Calculated properties

## CdMgSSe [R3m]
PBEsol results
volume per atom: 25.3 Å³ per atom

## Cu3Ni2Pt [Amm2], +2.25% shear strain between [001] and [100]
PBEsol results
D(E) averaged from about 0.2 eV below to about 0.2 eV above E_F: 0.709 states/eV per atom
energy relative to the unstrained structure: 0.795 meV/atom
shear stress: 0.946 GPa

## AlIn6Sb7 [R3m]
evGW@r2SCAN results
remark: doubtful: differences from other cells or methods may come from unequal k-meshes, smearings or other settings
calculated smallest direct gap: 0.664 eV

## WSnO5 [C2], +1% uniaxial strain along [010]
LDA results
average electron effective mass: 1.21 m0

## GaAg2AsSe4 [I-4]
r²SCAN results
calculated smallest direct gap: 1.332 eV

## VCoO4 [Cmmm], -1% biaxial strain in the (100) plane
PBEsol results
volume per atom: 8.8 Å³ per atom

## Sn4Ti [Cmmm]
r²SCAN results
remark: doubtful: it includes the strain energy of another functional's geometry
formation energy: -0.13 eV/atom

## MnTe5 [Cmmm]
r²SCAN results
remark: not the ground state
volume per atom: 32.0 Å³ per atom